Simulation summary

Task: estimate the PBEsol on r²SCAN+rVV10 geometries result for a substrate-free Hf₀.₅Zr₀.₅O₂ film with a thickness of 8 cation layers, cut parallel to the (101) plane of the polar Pca21 crystal (polar axis c, Hf and Zr in alternate planes, at -1.5% biaxial strain, bare, faces named by its polarization as cut) (remark: not checked against measurements).
Answer: bulk energy difference ΔE (equally strained parent crystal minus unstrained monoclinic P21/c) 70.5 meV per cation

Task: estimate the HSE06 on r²SCAN geometries result for the I1 stacking fault on (0001) in InN (P63mc) (with 2×10²⁰ free holes per cm³) (remark: not checked against measurements).
Answer: planar fault energy 50.1 mJ/m²

Q: What does RPBE//r²SCAN+rVV10 give for the removal of one surface atom as AlF3(g) on formerly bare AlN(101̄0) after exchanging 3.2 N per nm² for F at 3 F per N (surface area of 0.93 nm² per cell) (remark: not checked against measurements; an upper bound)?
A: The E_rem, lowest value among the sites found, any ligands sourced from the surface is 5.22 eV.

Q: What does RPBE//rev-vdW-DF2 give for IrCl(CO)₂* → Ir(CO)₂* + Cl* on Al/Ir-terminated IrAl(110)?
A: The activation energy (Ea) relative to the adsorbed reactant state is 0.45 eV.

Q: What does HSE06 on r²SCAN geometries give for β-Ga2O3 (C2/m) with Cl on 2.78% of the O sites (1.6×10²¹ cm⁻³) (periodic array of neutral dopants, site beside 3 Ga (1 of them tetrahedral), at the undoped r2SCAN lattice, site symmetry m, no spin-orbit coupling) (remark: not checked against measurements)?
A: The ΔEV on doping (host-core aligned) is 0.000 eV, the band-unfolding weight of the VBM state is 93 %, the projection of the VBM state onto Cl is 3.5 %, the doping-induced conduction band edge shift (aligned at the host cores) is -0.162 eV, the fraction of spectral weight preserved at the conduction band edge is 98 % and the atom-projected weight of Cl at the conduction band edge EC is 1.3 %.

Task: estimate the ωB97M-V//ωB97X-D3(BJ) result for the gas-phase DI channel e⁻ + CH₃Br → 2e⁻ + CH₃⁺ + Br.
Answer: thermochemical threshold at 0 K 12.64 eV

Task: estimate the DFT-r2SCAN result for Si migration by the vacancy mechanism in WC (P-6m2) (on W's site, paired with a vacancy of W).
Answer: Bader charge of Si in the lowest-energy configuration 2.74 e, magnetic moment of Si in the lowest-energy state 0.0 μ_B, relaxation volume in the lowest-energy state -0.3 Å³ and nearest silicon-carbon separation in the lowest-energy state 1.79 angstrom

Task: estimate the DFT-r2SCAN result for an O atom (bonded to 2 In and 2 Zn; 3.55 Å from the defect) at an O vacancy (charge 0; the missing O was bonded to 4 In; nearest metals In at 1.9 Å, In at 2.1 Å, In at 2.2 Å, In at 2.4 Å and Zn at 3.5 Å) in amorphous In-Zn oxide (In:Zn = 1:1) (remark: not checked against measurements; a learned potential made the glass; it may ionize in a larger cell; with the core hole its sign may differ).
Answer: initial-state ΔBE(O 1s) vs. the O mean in the defect-free film -0.15 eV and initial-state chemical shift of the O 1s XPS binding energy from the same atom's defect-free value 0.09 eV